Simulation summary

formula & space group & case & method & result \\
\hline
AlH5Na2 & #123 & +1.2% isotropic strain within the (110) plane & hybrid DFT (HSE06) & calculated Eg (direct) 3.195 eV; directionally averaged hole effective mass (harmonic mean) 0.906 mₑ; median energy of optical transitions 8.255 eV; strain energy Es 0.491 meV/atom; mean in-plane stress (negative in compression) 0.621 GPa \\
GaInSeTe & #160 & - & HSE06+D3(BJ) & calculated Eg (direct) 0.625 eV; directionally averaged hole effective mass (harmonic mean) 0.177 mₑ \\